Task: estimate the HSE06 result for Sc6Zn6SnPb2 (C2/m).
Answer: density of states within about 0.4 eV of the Fermi level 0.557 states/eV per atom

Task: estimate the mBEEF result for Ta3WAl12 (Immm).
Answer: density of states within about 0.4 eV of the Fermi level 0.270 states/eV per atom

Task: estimate the LDA result for Ta3As2 (#83).
Answer: density of states within about 0.4 eV of the Fermi level 0.520 states/eV per atom

Q: What does r2SCAN give for Ta2MoSi2C5 (#156) (P3m1 order with 21% unlike pairs)?
A: The density of states within about 0.4 eV of the Fermi level is 0.380 states/eV per atom and the energy relative to the P3m1 order with 43% unlike pairs is -26.36 meV/atom.

Task: estimate the MS1 result for TaNb2MoS8 (#25).
Answer: density of states within about 0.4 eV of the Fermi level 0.535 states/eV per atom

Q: What does SCAN give for Zr8C4O (#115)?
A: The density of states within about 0.4 eV of the Fermi level is 0.489 states/eV per atom.

Task: estimate the PBEsol result for Sr2Mg2ZnAu3Al4 (#8) (on the lattice of Sr2Mg2ZnAu3Ga4) (remark: doubtful).
Answer: density of states within about 0.4 eV of the Fermi level 0.379 states/eV per atom

Task: estimate the r²SCAN+SOC result for ordered La2GeS0.5Se0.5 (#74) (Imma order with 62% unlike pairs) (remark: doubtful).
Answer: density of states within about 0.4 eV of the Fermi level 0.332 states/eV per atom

Task: estimate the HSE06 result for Ti2Mn2Ir2GaSi (C222) (spins up-up-down).
Answer: density of states within about 0.4 eV of the Fermi level 0.227 states/eV per atom, spin polarisation near the Fermi level -31.18 % and largest spin moment on one atom 1.440 μB

Task: estimate the r2SCAN result for Hf3Sc3Rh4In6 (#38).
Answer: density of states within about 0.4 eV of the Fermi level 0.523 states/eV per atom

Task: estimate the HSE06 result for NbSnPt2S8 (#12).
Answer: density of states within about 0.4 eV of the Fermi level 0.157 states/eV per atom

Task: estimate the BEEF-vdW result for In4Hf3PbTe4 (Pm).
Answer: density of states within about 0.4 eV of the Fermi level 0.510 states/eV per atom